DFT results

| crystal | space group | case | theory | remark | result |
|---|---|---|---|---|---|
| Ag2Cu7Al3 | Imm2, orthorhombic | neutral antisite Ag on the Al sublattice (Ag_Al) (next to 2 Ag and 10 Cu), 36-atom supercell | r²SCAN+D4 | - | density of states within about 0.4 eV of the Fermi level 0.281 states/eV per atom |
| Mg2GaGe | P2_1/m, monoclinic | neutral Ge vacancy defect (Vac_Ge), 32-atom host supercell, chemical potentials taken from the elemental phases | DFT-LDA | doubtful: it includes the strain energy of another functional's geometry | formation energy 0.88 eV |
| VRuGa | I4mm, tetragonal | Mo substituting for vanadium (Mo_V), 1/9 substitution | MACE-MPA-0 (machine-learned potential) | - | substitution energy 0.62 eV |
| Nb2CSTe | P3m1, trigonal | 2D sheet, 1-layer slab | rVV10 | - | formation energy -0.67 eV per atom |
| Sn11Si | C2 | - | BEEF-vdW | doubtful: it includes the strain energy of another functional's geometry | formation energy 0.14 eV per atom |
| MgAs2 | I4_122, tetragonal | Ca substituting for Mg (Ca_Mg), 1/8 substitution | HSE06 hybrid DFT | - | computed widest gap near the Fermi level 1.420 eV; computed gap between filled and empty levels 1.420 eV |
| ordered Zr0.75Ti0.25Te2 | R-3m, rhombohedral | - | rev-vdW-DF2 | - | density of states within about 0.4 eV of the Fermi level 0.402 states/eV per atom |
| β-quartz GeO2 | P6222 | - | DFT-LDA | - | mean electron effective mass 0.40 electron masses |